Computed values

formula & symmetry & method & result \\
\hline
ZrSCl & Pmmn & r2SCAN+rVV10 & E$_f$ -2.00 eV atom⁻¹ \\
ThPtSi & I41md & r2SCAN meta-GGA & net spin moment 0.00 Bohr magnetons per atom \\
YIrP & I4$_1$md & DFT (PBEsol) & electrical resistivity at 300 K 70.1 μΩ·cm \\
Bi2CI2 & P-3m1 & r2SCAN+rVV10 & density 7.96 g cm⁻³; energy above the convex hull of competing phases 728 meV/atom; cohesive energy 2.69 eV atom⁻¹; D(E$_F$) 0.04 per eV per atom \\